First-principles data

Calculations on the dissociation of TaO$_2$I into TaOI and O in the gas phase with PBE0-D3(BJ)//ωB97X-D3(BJ) (remark: not checked against measurements; a ground state's spin is unsure) yield a BDE(0 K) of 6.82 eV.

With ωB97M-V//ωB97X-D3(BJ), we obtain for the gas-phase dissociation SeO2Cl → SeO2 + Cl (remark: not checked against measurements) a BDE(0 K) of 0.61 eV.

Calculations on the unimolecular gas-phase decomposition of Mg(NH$_2$) to Mg + NH$_2$ with PBE0-D3(BJ)//ωB97X-D3(BJ) (remark: not checked against measurements) yield a BDE(0 K) of 1.91 eV.

Calculations on the gas-phase dissociation ZrCl3(NSi2H6) → ZrCl2(NSi2H6) + Cl with PBE0-D3(BJ)//ωB97X-D3(BJ) (remark: not checked against measurements) yield a BDE(0 K) of 4.95 eV.

With r2SCAN-D4//ωB97X-D3(BJ), we obtain for the gas-phase dissociation SiH3(OH) → SiH2(OH) + H (remark: not checked against measurements) a BDE(0 K) of 3.73 eV.

Calculations on the gas-phase dissociation Co(MeCp) → Co + MeCp with B2GP-PLYP-D3(BJ)//ωB97X-D3(BJ) (remark: not checked against measurements) yield a BDE(0 K) of 2.84 eV.

With B2GP-PLYP-D3(BJ)//ωB97X-D3(BJ), we obtain for the gas-phase dissociation MgCl(OMe) → Mg(OMe) + Cl (remark: not checked against measurements) a BDE(0 K) of 4.72 eV.

Calculations on the gas-phase dissociation SnH2(thf) → SnH(thf) + H (thf: tetrahydrofuran) with ωB97M-V//ωB97X-D3(BJ) (remark: not checked against measurements) yield a BDE(0 K) of 2.77 eV.

With B2GP-PLYP-D3(BJ)//ωB97X-D3(BJ), we obtain for the gas-phase dissociation IrMeF3 → IrF3 + CH3 (remark: not checked against measurements; a ground state's spin is unsure) a BDE(0 K) of 2.13 eV.

Calculations on the gas-phase dissociation Si(nBu)Cl2 → Si(nBu)Cl + Cl with ωB97M-V//ωB97X-D3(BJ) (remark: not checked against measurements) yield a BDE(0 K) of 3.26 eV.

Calculations on the gas-phase dissociation ZnMe(SiH3) → ZnMe + SiH3 with CCSD(T)//ωB97X-D3(BJ) (remark: not checked against measurements) yield a BDE(0 K) of 3.02 eV.

Calculations on the gas-phase dissociation Ir(hfac)(C2H4) → Ir(hfac) + C2H4 (hfac: hexafluoroacetylacetonato) with B2GP-PLYP-D3(BJ)//ωB97X-D3(BJ) (remark: not checked against measurements) yield a BDE(0 K) of 2.55 eV.

With CCSD(T)//ωB97X-D3(BJ), we obtain for the gas-phase dissociation nBuSH → CH2CH2SH + C2H5 (parent molecule: 1-butanethiol) (remark: not checked against measurements) a BDE(0 K) of 3.70 eV.

Calculations on the gas-phase dissociation Ta(NtBu)Cl → TaCl + NtBu with B2GP-PLYP-D3(BJ)//ωB97X-D3(BJ) (remark: not checked against measurements; includes a large, rough spin-orbit shift; a ground state's spin is unsure; spin-contaminated) yield a BDE(0 K) of 6.29 eV.

Calculations on the gas-phase dissociation W(NtBu)2 → W(NtBu) + NtBu with B2GP-PLYP-D3(BJ)//ωB97X-D3(BJ) (remark: not checked against measurements; spin-contaminated) yield a BDE(0 K) of 5.71 eV.

With r2SCAN-D4//ωB97X-D3(BJ), we obtain for the gas-phase dissociation TaCl4(NHtBu) → TaCl3(NHtBu) + Cl (remark: not checked against measurements) a BDE(0 K) of 3.87 eV.

With ωB97M-V//ωB97X-D3(BJ), we obtain for the gas-phase dissociation SnMe2I2 → SnMeI2 + CH3 (remark: not checked against measurements) a BDE(0 K) of 2.80 eV.

With ωB97M-V//ωB97X-D3(BJ), we obtain for the dissociation of CCl$_3$Br into CCl$_3$ and Br in the gas phase (remark: not checked against measurements) a BDE(0 K) of 2.19 eV.

With CCSD(T)//ωB97X-D3(BJ), we obtain for the gas-phase dissociation MoCl(OH) → Mo(OH) + Cl (remark: not checked against measurements) a BDE(0 K) of 4.23 eV.

Calculations on the gas-phase dissociation PCl2(SMe) → PCl(SMe) + Cl with B2GP-PLYP-D3(BJ)//ωB97X-D3(BJ) (remark: not checked against measurements) yield a BDE(0 K) of 3.23 eV.

Calculations on the gas-phase dissociation AlMe2(NiPr2) → AlMe(NiPr2) + CH3 with ωB97M-V//ωB97X-D3(BJ) (remark: not checked against measurements) yield a BDE(0 K) of 3.69 eV.

With B2GP-PLYP-D3(BJ)//ωB97X-D3(BJ), we obtain for the gas-phase dissociation SiMe3(StBu) → SiMe3 + StBu (remark: not checked against measurements) a BDE(0 K) of 3.81 eV.

With B2GP-PLYP-D3(BJ)//ωB97X-D3(BJ), we obtain for the gas-phase dissociation Rh(NH2)(chd) → Rh(chd) + NH2 (chd: 1,3-cyclohexadiene) (remark: not checked against measurements) a BDE(0 K) of 3.78 eV.

With ωB97M-V//ωB97X-D3(BJ), we obtain for the dissociation of SeO$_2$Br$_2$ into SeOBr$_2$ and O in the gas phase (remark: not checked against measurements) a BDE(0 K) of 2.19 eV.

With B2GP-PLYP-D3(BJ)//ωB97X-D3(BJ), we obtain for the gas-phase dissociation SnMe2Cl2 → SnMeCl2 + CH3 (remark: not checked against measurements) a BDE(0 K) of 2.85 eV.

Calculations on the gas-phase dissociation InCpMe → InMe + Cp with CCSD(T)//ωB97X-D3(BJ) (remark: not checked against measurements) yield a BDE(0 K) of 1.19 eV.

With PBE0-D3(BJ)//ωB97X-D3(BJ), we obtain for the gas-phase dissociation Si(iPr)F3 → SiF3 + iPr (remark: not checked against measurements) a BDE(0 K) of 3.81 eV.

Calculations on the unimolecular gas-phase decomposition of Rh(NH$_3$) to Rh + NH$_3$ with PBE0-D3(BJ)//ωB97X-D3(BJ) (remark: not checked against measurements; a ground state's spin is unsure; an atom's spin-orbit lowering may be too small) yield a BDE(0 K) of 0.76 eV.

With PBE0-D3(BJ)//ωB97X-D3(BJ), we obtain for the dissociation of CHClBr$_2$ into CHClBr and Br in the gas phase (remark: not checked against measurements) a BDE(0 K) of 2.45 eV.

Calculations on the gas-phase dissociation Sn(allyl)Cl3 → SnCl3 + allyl with PBE0-D3(BJ)//ωB97X-D3(BJ) (remark: not checked against measurements) yield a BDE(0 K) of 2.11 eV.

With PBE0-D3(BJ)//ωB97X-D3(BJ), we obtain for the gas-phase dissociation CuCl(C2Me2) → Cu(C2Me2) + Cl (C2Me2: 2-butyne) (remark: not checked against measurements) a BDE(0 K) of 5.00 eV.

Calculations on the gas-phase dissociation MgI(NH2) → MgI + NH2 with PBE0-D3(BJ)//ωB97X-D3(BJ) (remark: not checked against measurements) yield a BDE(0 K) of 3.31 eV.